With r²SCAN, we obtain for ZrGa2 on a N-terminated diamond(110) substrate a specific interfacial energy of 5.30 J m-2.